Calculated properties

ZrPtSi [P-62m], (10-10) face, film thickness 15.1 Å by r2SCAN => E_surf 2.14 J m-2
WMo2Co2 [I4mm], (100) face, film thickness 10.8 Å by EAM (force field) => E_surf 2.43 J m-2
CaLa4N4 [I4/m], (001) face, film thickness 10.5 Å by r2SCAN+SOC (remark: doubtful: it includes the strain energy of another functional's geometry) => E_surf 0.49 J m-2
Sc2ZrIn [I4/mmm], (100) face, film thickness 13.1 Å by PBEsol => E_surf 1.52 J m-2